First-principles data

Task: estimate the HSE06 + Boltzmann transport with a constant relaxation time result for Cu4 Si6 Zr3 (I4/mmm, #139) (cell and coordinates from the r²SCAN meta-GGA) (remark: the same calculation in r2SCAN missed its lab check on Hall coefficients for a constant mean free path; so anisotropic that a polycrystal's value can lie far from the mean).
Answer: ordinary weak-field Hall coefficient at 295 K (negative if electron-like) (field along a) 9.16 ×10⁻¹⁰ m³/C, ordinary weak-field Hall coefficient at 295 K (negative if electron-like) (field along c) 2.35 ×10⁻¹⁰ m³/C and ordinary weak-field Hall coefficient at 295 K (negative if electron-like) (averaged over directions) 6.89 ×10⁻¹⁰ m³/C

Task: estimate the r²SCAN + Boltzmann transport with a constant relaxation time result for antiperovskite La3InC (cell and coordinates from the r²SCAN meta-GGA) (remark: this method missed its lab check on Hall coefficients for a constant mean free path).
Answer: ordinary weak-field Hall coefficient at 295 K (negative if electron-like) 14.7 ×10⁻¹⁰ m³/C

Task: estimate the HSE06 + Boltzmann transport with a constant relaxation time result for Al1 Lu1 Si1 (Cmcm, #63) (r²SCAN geometry, a < c < b setting) (remark: the same calculation in r2SCAN missed its lab check on Hall coefficients for a constant mean free path; the mean Hall coefficient's sign depends on the scattering that is assumed; so anisotropic that a polycrystal's value can lie far from the mean).
Answer: ordinary weak-field Hall coefficient at 295 K (negative if electron-like) (field along a) -2.15 ×10⁻¹⁰ m³/C, ordinary weak-field Hall coefficient at 295 K (negative if electron-like) (field along b) -3.21 ×10⁻¹⁰ m³/C, ordinary weak-field Hall coefficient at 295 K (negative if electron-like) (field along c) 4.01 ×10⁻¹⁰ m³/C and ordinary weak-field Hall coefficient at 295 K (negative if electron-like) (averaged over directions) -0.447 ×10⁻¹⁰ m³/C

Q: What does HSE06 + Boltzmann transport with a constant relaxation time give for Lu1 Pt2 Si1 (Pnma, #62) (crystal structure from r²SCAN, lattice constants ordered c < b < a) (remark: the same calculation in r2SCAN missed its lab check on Hall coefficients for a constant mean free path)?
A: The ordinary weak-field Hall coefficient at 295 K (negative if electron-like) (field along a) is -3.73 ×10⁻¹⁰ m³/C, the ordinary weak-field Hall coefficient at 295 K (negative if electron-like) (field along b) is -2.30 ×10⁻¹⁰ m³/C, the ordinary weak-field Hall coefficient at 295 K (negative if electron-like) (field along c) is -1.86 ×10⁻¹⁰ m³/C and the ordinary weak-field Hall coefficient at 295 K (negative if electron-like) (averaged over directions) is -2.63 ×10⁻¹⁰ m³/C.

Task: estimate the LAK + Boltzmann transport with a constant relaxation time result for parkerite (Ni3Bi2S2) (crystal structure from r²SCAN, lattice constants ordered c < b < a) (remark: the same calculation in r2SCAN missed its lab check on Hall coefficients for a constant mean free path).
Answer: ordinary weak-field Hall coefficient at 295 K (negative if electron-like) (averaged over directions) 3.81 ×10⁻¹⁰ m³/C

Task: estimate the PBEsol + Boltzmann transport with a constant relaxation time result for Cu3 S4 Sb1 (Pmn2_1, #31) (crystal structure from r²SCAN, lattice constants ordered c < b < a) (remark: the same calculation in r2SCAN missed its lab check on Hall coefficients for a constant mean free path; its Fermi surface is small, so slight doping could change this greatly; it has a gap, or nearly one, in some functional, so may be no metal).
Answer: ordinary weak-field Hall coefficient at 295 K (negative if electron-like) (field along a) -6.29 ×10⁻¹⁰ m³/C, ordinary weak-field Hall coefficient at 295 K (negative if electron-like) (field along b) -99.9 ×10⁻¹⁰ m³/C, ordinary weak-field Hall coefficient at 295 K (negative if electron-like) (field along c) -200 ×10⁻¹⁰ m³/C and ordinary weak-field Hall coefficient at 295 K (negative if electron-like) (averaged over directions) -102 ×10⁻¹⁰ m³/C

Q: What does HSE06 + Boltzmann transport with a constant mean free path give for Heusler YPd2Sn (cell and coordinates from the r²SCAN meta-GGA) (remark: the same calculation in r2SCAN missed its lab check; the lattice has imaginary phonons at 295 K in one or more functionals)?
A: The ordinary weak-field Hall coefficient at 295 K (negative if electron-like) is 3.58 ×10⁻¹⁰ m³/C.

Task: estimate the r²SCAN + Boltzmann transport with a constant mean free path result for Y5Pt3 (P63/mcm) (r2SCAN structure) (remark: this method missed its lab check; the mean Hall coefficient's sign depends on the scattering that is assumed; the bands' parts of the mean Hall coefficient nearly cancel, so unequal scattering could change even its sign; so anisotropic that a polycrystal's value can lie far from the mean).
Answer: ordinary weak-field Hall coefficient at 295 K (negative if electron-like) (field along a) -0.162 ×10⁻¹⁰ m³/C, ordinary weak-field Hall coefficient at 295 K (negative if electron-like) (field along c) 0.948 ×10⁻¹⁰ m³/C and ordinary weak-field Hall coefficient at 295 K (negative if electron-like) (averaged over directions) 0.208 ×10⁻¹⁰ m³/C

Task: estimate the PBEsol + Boltzmann transport with a constant mean free path result for CaRu2Ge2 (I4/mmm) (r2SCAN structure) (remark: the same calculation in r2SCAN missed its lab check; so anisotropic that a polycrystal's value can lie far from the mean).
Answer: ordinary weak-field Hall coefficient at 295 K (negative if electron-like) (field along a) -11.3 ×10⁻¹⁰ m³/C, ordinary weak-field Hall coefficient at 295 K (negative if electron-like) (field along c) 4.37 ×10⁻¹⁰ m³/C and ordinary weak-field Hall coefficient at 295 K (negative if electron-like) (averaged over directions) -6.09 ×10⁻¹⁰ m³/C

Task: estimate the r²SCAN with spin–orbit coupling + Boltzmann transport with a constant relaxation time result for Pd3 S1 (Cmcm, #63) (r²SCAN geometry, b < c < a setting) (remark: the same calculation in r2SCAN missed its lab check on Hall coefficients for a constant mean free path; the mean Hall coefficient's sign depends on the scattering that is assumed; so anisotropic that a polycrystal's value can lie far from the mean).
Answer: ordinary weak-field Hall coefficient at 295 K (negative if electron-like) (field along a) -16.2 ×10⁻¹⁰ m³/C, ordinary weak-field Hall coefficient at 295 K (negative if electron-like) (field along b) -0.623 ×10⁻¹⁰ m³/C, ordinary weak-field Hall coefficient at 295 K (negative if electron-like) (field along c) -3.17 ×10⁻¹⁰ m³/C and ordinary weak-field Hall coefficient at 295 K (negative if electron-like) (averaged over directions) -6.66 ×10⁻¹⁰ m³/C

Task: estimate the r²SCAN + Boltzmann transport with a constant mean free path result for CrB-type HfPt (r²SCAN geometry, a < c < b setting) (remark: this method missed its lab check; the lattice has imaginary phonons at 295 K in one or more functionals).
Answer: ordinary weak-field Hall coefficient at 295 K (negative if electron-like) (field along a) -2.90 ×10⁻¹⁰ m³/C, ordinary weak-field Hall coefficient at 295 K (negative if electron-like) (field along b) -1.19 ×10⁻¹⁰ m³/C, ordinary weak-field Hall coefficient at 295 K (negative if electron-like) (field along c) -0.015 ×10⁻¹⁰ m³/C and ordinary weak-field Hall coefficient at 295 K (negative if electron-like) (averaged over directions) -1.37 ×10⁻¹⁰ m³/C

Q: What does r²SCAN with spin–orbit coupling + Boltzmann transport with a constant mean free path give for D022-TiGa3 (cell and coordinates from the r²SCAN meta-GGA) (remark: the same calculation in r2SCAN missed its lab check; a component's sign depends on the scattering that is assumed)?
A: The ordinary weak-field Hall coefficient at 295 K (negative if electron-like) (field along a) is 2.03 ×10⁻¹⁰ m³/C, the ordinary weak-field Hall coefficient at 295 K (negative if electron-like) (field along c) is 2.58 ×10⁻¹⁰ m³/C and the ordinary weak-field Hall coefficient at 295 K (negative if electron-like) (averaged over directions) is 2.21 ×10⁻¹⁰ m³/C.